Simulation summary

compound	system	functional	d(Ni–B) of the additional bond between the reactants [angstrom]	Mayer bond order (MBO) of the additional Ni–B bond linking the reactants	Hirshfeld fragment charge (first reactant) [e]	fragment spin population of reactant 1
an intermediate of the gas-phase ligand exchange Ni(tmeda)Cl2 + BH3 → NiH(tmeda)Cl + BH2Cl	triplet, with both the old and the new bonds; tmeda: tetramethylethylenediamine	ωB97X-V	2.49	0.21	0.28	1.92